Formula & Symmetry & Case & Functional & Result \\
\hline
zirconium palladium antimonide (Zr$_{4}$Pd$_{5}$Sb$_{5}$) & I$\bar{4}$, No. 82 & - & anisotropic Eliashberg theory in PBEsol & critical temperature within the anisotropic Migdal–Eliashberg formalism 0.0 K \\
Be$_{4}$Pd$_{2}$Se$_{5}$S & P$\bar{4}$m2, No. 115 & - & r2SCAN & ρ$_{calc}$ 5.13 g/cm³; signed distance to the hull of all other phases (positive above) 29 meV atom⁻¹; cohesive energy per atom 4.02 eV/atom \\
CuAu-I InAlAs$_{2}$ & - & - & HSE06 & theoretical direct gap E$_{g}$^dir 1.53 eV; bandgap calculated with spin–orbit coupling (SOC) 1.42 eV \\
Cu$_{2}$GeO$_{3}$ & Pnma, No. 62 & temperature: 300 & Boltzmann equation in PET-MAD, on a structure that the potential relaxed and DFT didn't & relative coherence contribution to the lattice thermal conductivity at room temperature (BTE, machine-learned potential) 12.99 %; proportion of heat-carrying phonon scattering due to 4-phonon interactions at room temperature (Peierls-Boltzmann equation, machine-learning force field) 14.6 %; thermal-conductivity-weighted median phonon mean free path at room temperature from the BTE with a machine-learning interatomic potential 3.5 nm; lattice thermal conductivity κ$_{a}$ at room temperature (Boltzmann transport, ML potential) 4.19 W/(m·K); lattice thermal conductivity along the b axis at room temperature from the Boltzmann transport equation with a machine-learning potential 3.22 W/(m·K); lattice thermal conductivity κ$_{L}$ in the c direction at room temperature from the phonon BTE with a machine learning interatomic potential 1.56 W/(m·K) \\
copper gold tantalum telluride (Cu$_{2}$AuTaTe$_{4}$) & P$\bar{4}$2m, No. 111 & - & an optimally tuned hybrid with spin-orbit coupling & theoretical E$_{gap}$ 1.43 eV \\
KTaSb$_{2}$O$_{6}$ & P$\bar{3}$m1, No. 164 & - & r2SCAN & heat of formation -2.02 eV/atom \\
silver iridium telluride (AgIr$_{2}$Te$_{4}$) & P$\bar{3}$m1, No. 164 & - & r²SCAN+rVV10 & bulk modulus 73 GPa \\
potassium uranium sulfide (KUS$_{3}$) & Pnma, No. 62 & - & an independent-particle absorption spectrum (r²SCAN, shifted to HSE06's gap) & theoretical optical absorption edge minus bandgap 0.40 eV; birefringence at 589 nm 0.193; index of refraction at 589 nm 2.56 \\
TiTa$_{2}$W$_{3}$RuOs$_{2}$Sn & P4/nmm, No. 129 & - & r2SCAN & bulk modulus 270 GPa \\
InGeS & P$\bar{3}$m1, No. 164 & - & DD-r²SCANH with spin-orbit coupling & difference between the lowest direct and fundamental band gaps (E$_{dir}$ − E$_{g}$) in DD-r2SCANH 0.00 eV \\
Ti3GeO & Cmcm & - & r2SCAN & average volume per atom 13.3 Å³ per atom \\
Y$_{3}$HfInAlSi$_{4}$ & Pm, No. 6 & - & revTPSS & heat of formation -0.73 eV/atom \\